DFT results

We ran PBEsol on r²SCAN+rVV10 geometries on a Pca2_1 ZrO2 (001) slab in vacuum (6 cation layers) (polar axis: c, cell: 1x2 (53 Å²), adsorbates per cell: 2 each of OH⁻ (positive face) and H⁺ (negative face), dopants per cell: 2 Dy on Zr sites (middle layers), O vacancies per cell: 1) (remark: not checked against measurements; the doped film is only metastable; includes a rearrangement of a face) and found that its solution energy per dysprosium atom from bixbyite Dy2O3, releasing monoclinic ZrO2 is -0.150 eV per Dy. When an M-phase (P21/c) HfO2 (-111) film with 6 layers of metal ions and vacuum on both sides (2 Hf of the second cation layer replaced by Dy, with 1 O vacancy, per 44 Å² cell, no adsorbates) is calculated with LDA on r²SCAN+rVV10 geometries (remark: not checked against measurements; includes a move of the O vacancy to the surface), the solution energy per dysprosium atom from bixbyite Dy2O3, releasing monoclinic HfO2 is 0.124 eV per Dy and the change in vacuum-level offset upon doping (face nearer the dopants minus far face) is -0.38 eV.